First-principles data

crystal & symmetry & system & functional & remark & result \\
\hline
a shorted capacitor of polar (Pca21) Hf0.5Zr0.5O2 (001) between Mo(110) electrodes & - & 10 cation planes thick, ordered alloy, bcc Mo strained to fit the film, abrupt single-domain model, polarization counted from cubic fluorite & LDA on r2SCAN+rVV10 geometries & the same calculation in r2SCAN+rVV10 missed its lab check; includes any change in the interface's bonding & change in electron barrier height on polarisation reversal (pointing away from the electrode minus towards it) 0.11 eV \\
uncovered Ta(110) surface & - & etch step HBr(g) → Br (on 3 Ta) + H (on 3 Ta) (HBr breaking its H-Br bond), 1.23 nm² surface cell & RPBE//r2SCAN+rVV10 & not checked against measurements & ΔE of the same dissociation (separated reactants → most stable product found, not necessarily bonded as written) -3.04 eV \\
bare Ir(111) & - & band of the C-H stretch of CH3 bonded to N (the lower in wavenumber of 2 such; 2 modes per cell) at the reacting site after the step SiMe3* → SiMe2* + Me* (earlier: SiMe3(NMe2) dissociates at its bond to NMe2), 1.0 nm² cell & r2SCAN+rVV10 & such values missed their lab check in r2SCAN+rVV10; the product may have lower forms & lowest harmonic normal-mode frequency within the band 2837 cm⁻¹; highest harmonic normal-mode frequency within the band 2851 cm⁻¹ \\
amorphous indium zinc oxide with an atomic In:Zn ratio of 1:5 & - & O atom (neighbours Zn at 1.97 Å (which has 4 O), Zn at 1.98 Å (4 O), Zn at 1.99 Å (4 O), In at 2.10 Å (5 O); 3.58 Å from the defect) at an O vacancy (charge +2; the missing O was bonded to 1 In and 2 Zn; nearest metals In at 2.1 Å, Zn at 2.3 Å, Zn at 2.4 Å, Zn at 3.1 Å and Zn at 3.1 Å), broadening width 1 eV, energies corrected to reproduce the experimental peak in ZnO & r2SCAN with half a core hole & such values missed their lab check; a learned potential made the glass & O K-edge absorption onset at a cross section of 0.25 Mb 531.76 eV; center of mass of the O K-edge XAS spectrum between 528 and 548 eV 538.90 eV; O K-edge XAS peak position (1st of 2 peaks) 533.9 eV; absorption peak position E$_{peak}$ at the O K edge (peak 2 of 2) 538.1 eV \\
amorphous SiO2 with 4.1 F per nm² & - & etch step (*O)SiF3 + COF2(g) → *OCOF + SiF4(g) (COF2 breaking the last Si-O back bond; once the site has reacted with 2 HF), at the Si that starts bonded to F at 1.56, F at 1.57, F at 1.57 and O at 1.60 Å, whose 1.60 Å bond breaks, 1.45 nm² cell & transition-state theory on HSE06-D3(BJ)//r2SCAN+rVV10 with a CCSD(T) cluster correction & r2SCAN+rVV10 missed its lab check on barriers; one patch of a glass that a learned potential made; one site of one small amorphous model; the surface is metastable, as it has a lower form & log10 of the reaction rate per free site in s⁻¹ from the gas phase at 1 Torr and 25 °C -41.1; log10 of the reaction rate per free site in s⁻¹ from the gas phase at 1 Torr and 250 °C -23.7; log10 of the reaction rate per free site in s⁻¹ from the gas phase at 1 Torr and 600 °C -14.3; log₁₀[k(25 °C)/s⁻¹] for reaction from the adsorbed complex -34.8; log₁₀[k(250 °C)/s⁻¹] for reaction from the adsorbed complex -15.6; log₁₀[k(600 °C)/s⁻¹] for reaction from the adsorbed complex -5.3 \\
zinc-blende InP & F-43m & C on P's site next to C on P's site, charge +1, spin 1/2, about Cs symmetry, nucleus: In with 1 C at 2.35 Å, 2 P at 2.61 Å and 1 In at 3.08 Å, 3.75 Å from the atom with the most spin & HSE06 & this charge is never the stable one; the isotropic part lacks core polarization & indium-115 isotropic HFC constant 866 MHz; anisotropic ¹¹⁵In hyperfine interaction constant b (A∥ = a + 2b) 29.7 MHz \\
CH$_3$CH$_2$I* → C$_2$H$_5$* + I* on Ru(0001) at a p-cymene precoverage of 0.6 nm⁻² & - & 1.59 nm² cell, cymene: p-cymene & r2SCAN+rVV10//rev-vdW-DF2 & the same calculation in rev-vdW-DF2 missed its lab check on clean surfaces' barriers; the clean surface's cell may differ in width & change in transition-state energy from the clean surface, with both energies relative to the gas 0.40 eV \\
alpha-Al$_2$O$_3$ & - & Ta on the Al site, charge -1, spin 3/2, about C3 symmetry, nucleus: Al with 6 O at 1.87 to 1.99 Å, 2.69 Å from the atom with the most spin & HSE06 & the isotropic part lacks core polarization & isotropic component of the aluminum-27 hyperfine interaction -2.78 MHz; ²⁷Al dipolar hyperfine coupling b (A$_∥$ = a$_{iso}$ + 2b) 1.12 MHz \\